First-principles data

crystal & space group & functional & spectral width of the hyperbolic region [eV] & chroma C* & CIELAB L* & a* & CIE b* & lowest plasma energy E$_{p}$ over electric-field directions [eV] \\
\hline
SrPt$_{2}$Ge$_{2}$ & P4/nmm & r²SCAN & 0.00 & 13 & 82 & 1 & 13 & 2.83 \\